First-principles data

Formula	Case	Theory	Remark	Transition-state Mo–O distance (reacting atoms) [Å]	Transition-state Cl–Al distance (reacting atoms) [Å]	Transition-state Mo–Cl distance (reacting atoms) [Å]	Transition-state O–Al distance (reacting atoms) [Å]
amorphous Al₂O₃ film surface with an areal OH density of 7.2/nm²	reaction [C2H5O]* + MoO2Cl2 → Cl* + [C2H5O]MoO2Cl at a full inhibitor layer of ethanol (bound by EtOH + OH* → C2H5O* + H2O; 5.4 per nm²), 1.11 nm² cell	r²SCAN+rVV10	an unconfirmed saddle; one patch of a glass that a learned potential made; the slab has a lower form	1.88	2.93	2.63	3.82